WTaSeTe3 (space group P3m1) | rev-vdW-DF2 | D(E) averaged from about 0.2 eV below to about 0.2 eV above E$_{F}$ 0.631 states/eV per atom
CoPt$_{2}$NiSi$_{4}$ (space group Pm, #6), at p = 1.5 GPa | DFT-LDA | D(E) averaged from about 0.2 eV below to about 0.2 eV above E$_{F}$ 0.294 states/eV per atom
IrPt$_{2}$NiSi$_{4}$ (space group Pm, #6), +3% biaxial (100) strain at constant perpendicular cell length | DFT (PBEsol) | D(E) averaged from about 0.2 eV below to about 0.2 eV above E$_{F}$ 0.291 states/eV per atom | total energy per atom referenced to zero strain 32.76 meV per atom | mean in-plane stress (negative in compression) 11.56 GPa
ZrSi$_{4}$C$_{3}$Ge$_{2}$ (space group R3m, #160) | DFT (PBE) | D(E) averaged from about 0.2 eV below to about 0.2 eV above E$_{F}$ 0.312 states/eV per atom
FeCoPdNi (space group Pmmm, #47) | MS2 | D(E) averaged from about 0.2 eV below to about 0.2 eV above E$_{F}$ 0.344 states/eV per atom | mean magnitude of the group velocity on the Fermi surface 5.881 10⁵ m/s | spin polarization ratio near the Fermi energy -19.38 % | highest spin moment of any atom 3.018 Bohr magnetons
WC-type molybdenum monocarbide, at p = 9 GPa | DFT (PBE) | D(E) averaged from about 0.2 eV below to about 0.2 eV above E$_{F}$ 0.210 states/eV per atom | mean magnitude of the group velocity on the Fermi surface 5.652 10⁵ m/s | polarization-averaged intraband plasma energy 4.266 eV | intraband plasma frequency ω$_{p}$ (E ∥ ab) 4.423 eV | Drude plasma energy ħω_p along the c axis 3.933 eV | product of resistivity and electron mean free path, averaged over directions 16.23 10⁻¹⁶ Ω m²
Ni (space group Fm-3m) | DFT (PBEsol) | D(E) averaged from about 0.2 eV below to about 0.2 eV above E$_{F}$ 1.627 states/eV per atom | mean magnitude of the group velocity on the Fermi surface 2.924 10⁵ m/s | spin polarization ratio near the Fermi energy -79.27 % | isotropic shear modulus μ (Hill approximation) 111.5 GPa | E$_{Hill}$ 287.7 GPa | c$_{11}$ 320.5 GPa [lab value: shear modulus 80 GPa, Young's modulus 207 GPa (bulk), C11 246.5 GPa (fcc)]
GeSi$_{3}$C$_{3}$Sn (space group Cm, #8), biaxially strained by -0.5% in the (100) plane | DFT (PBE) | D(E) averaged from about 0.2 eV below to about 0.2 eV above E$_{F}$ 0.124 states/eV per atom | total energy per atom referenced to zero strain 0.781 meV per atom | mean in-plane stress (negative in compression) -1.645 GPa
Sc$_{6}$NiTe$_{2}$ (space group P$\bar{6}$2m, #189), under uniaxial strain of -0.8% in the [11$\bar{2}$0] direction | DFT (PBEsol) | D(E) averaged from about 0.2 eV below to about 0.2 eV above E$_{F}$ 1.255 states/eV per atom | total energy per atom referenced to zero strain 0.084 meV per atom | σ (uniaxial, tension positive) -0.473 GPa
ZrNbN2 (space group P-6m2), -3% biaxial strain in the (0001) plane | DFT (PBE) | D(E) averaged from about 0.2 eV below to about 0.2 eV above E$_{F}$ 0.319 states/eV per atom | mean magnitude of the group velocity on the Fermi surface 4.466 10⁵ m/s | total energy per atom referenced to zero strain 41.28 meV per atom | mean in-plane stress (negative in compression) -20.49 GPa
ZrTi$_{3}$Si$_{2}$Ge$_{2}$ (space group Pm, #6), biaxially strained by +0.8% in the (010) plane | r2SCAN meta-GGA | D(E) averaged from about 0.2 eV below to about 0.2 eV above E$_{F}$ 0.404 states/eV per atom | total energy per atom referenced to zero strain 1.653 meV per atom | mean in-plane stress (negative in compression) 2.098 GPa
elemental silver (space group R$\bar{3}$m, #166), under uniaxial strain of +1.5% in the [1$\bar{1}$00] direction | DFT (PBEsol) | D(E) averaged from about 0.2 eV below to about 0.2 eV above E$_{F}$ 0.275 states/eV per atom | mean magnitude of the group velocity on the Fermi surface 13.19 10⁵ m/s | σ (uniaxial, tension positive) 1.607 GPa